crystal & space group & theory & result \\
\hline
MgNiIrAl & F-43m, No. 216 & r²SCAN & imaginary part of the interband dielectric function at 0.5 eV 105; imaginary part of the interband dielectric function at 0.75 eV 41; imaginary part of the interband dielectric function at 1 eV 35; imaginary part of the interband dielectric function at 1.25 eV 24; imaginary part of the interband dielectric function at 1.5 eV 20; imaginary part of the interband dielectric function at 2 eV 14 \\
Cu4AgZn5 & P4/mmm, No. 123 & r²SCAN & imaginary part of the interband dielectric function at 3 eV 12; imaginary part of the interband dielectric function at 5 eV 4.6 \\
PrPdIn & P-62m, No. 189 & r²SCAN & imaginary part of the interband dielectric function at 3 eV 16; imaginary part of the interband dielectric function at 5 eV 6.9 \\
Y2Rh5Zn5 & Pmmm, No. 47 & r²SCAN & imaginary part of the interband dielectric function at 0.5 eV 68; imaginary part of the interband dielectric function at 0.75 eV 53; imaginary part of the interband dielectric function at 1 eV 40; imaginary part of the interband dielectric function at 1.25 eV 34; imaginary part of the interband dielectric function at 1.5 eV 26; imaginary part of the interband dielectric function at 2 eV 18 \\
Sr2MgCuZn2 & Ibam & r²SCAN & imaginary part of the interband dielectric function at 0.5 eV 67; imaginary part of the interband dielectric function at 0.75 eV 40; imaginary part of the interband dielectric function at 1 eV 33; imaginary part of the interband dielectric function at 1.25 eV 26; imaginary part of the interband dielectric function at 1.5 eV 21; imaginary part of the interband dielectric function at 2 eV 14 \\
Zr2CS & R3m & r²SCAN & imaginary part of the interband dielectric function at 3 eV 9.4; imaginary part of the interband dielectric function at 5 eV 9.0 \\
Ti2NiGa2 & P4/mbm, No. 127 & r²SCAN & imaginary part of the interband dielectric function at 3 eV 14; imaginary part of the interband dielectric function at 5 eV 8.4 \\
RuRh2Zn & P4/mmm & r²SCAN & imaginary part of the interband dielectric function at 3 eV 19; imaginary part of the interband dielectric function at 5 eV 5.9 \\
BaCaCu10 & Pmmm, No. 47 & r²SCAN & imaginary part of the interband dielectric function at 0.5 eV 115; imaginary part of the interband dielectric function at 0.75 eV 49; imaginary part of the interband dielectric function at 1 eV 30; imaginary part of the interband dielectric function at 1.25 eV 21; imaginary part of the interband dielectric function at 1.5 eV 14; imaginary part of the interband dielectric function at 2 eV 9.5 \\
TaVP & P-62m, No. 189 & r²SCAN & imaginary part of the interband dielectric function at 3 eV 21; imaginary part of the interband dielectric function at 5 eV 9.8 \\
Mg4Ir7P6 & Im-3m, No. 229 & r²SCAN & imaginary part of the interband dielectric function at 0.5 eV 21; imaginary part of the interband dielectric function at 0.75 eV 12; imaginary part of the interband dielectric function at 1 eV 13; imaginary part of the interband dielectric function at 1.25 eV 13; imaginary part of the interband dielectric function at 1.5 eV 13; imaginary part of the interband dielectric function at 2 eV 19 \\
Ba2Pt3CuGa4 & P-4m2, No. 115 & r²SCAN & imaginary part of the interband dielectric function at 0.5 eV 73; imaginary part of the interband dielectric function at 0.75 eV 53; imaginary part of the interband dielectric function at 1 eV 32; imaginary part of the interband dielectric function at 1.25 eV 23; imaginary part of the interband dielectric function at 1.5 eV 23; imaginary part of the interband dielectric function at 2 eV 15 \\
CuAg2Zn3 & Cmmm, No. 65 & r²SCAN & imaginary part of the interband dielectric function at 3 eV 11; imaginary part of the interband dielectric function at 5 eV 3.5 \\
Ba2Pd4AgBi3 & P-4m2, No. 115 & r2SCAN+rVV10 & imaginary part of the interband dielectric function at 0.5 eV 55; imaginary part of the interband dielectric function at 0.75 eV 33; imaginary part of the interband dielectric function at 1 eV 24; imaginary part of the interband dielectric function at 1.25 eV 14; imaginary part of the interband dielectric function at 1.5 eV 12; imaginary part of the interband dielectric function at 2 eV 11 \\
CuZr6N4 & Cmcm, No. 63 & r²SCAN & imaginary part of the interband dielectric function at 3 eV 8.9; imaginary part of the interband dielectric function at 5 eV 7.1 \\
Nb12RuIn3 & Pmmm, No. 47 & r²SCAN & imaginary part of the interband dielectric function at 0.5 eV 152; imaginary part of the interband dielectric function at 0.75 eV 73; imaginary part of the interband dielectric function at 1 eV 54; imaginary part of the interband dielectric function at 1.25 eV 46; imaginary part of the interband dielectric function at 1.5 eV 40; imaginary part of the interband dielectric function at 2 eV 30 \\